Computed values

We ran rev-vdW-DF2 on BHBr2 adsorbed on the Mo (321) facet and found that its minimum adsorbate–surface Br–Mo distance is 2.69 Å, its minimum adsorbate–surface B–Mo distance is 2.29 Å, its minimum adsorbate–surface H–Mo distance is 2.01 Å, its max. Br-B bond length (adsorbate) is 2.15 Å and its B–H bond length in the adsorbate is 1.27 Å.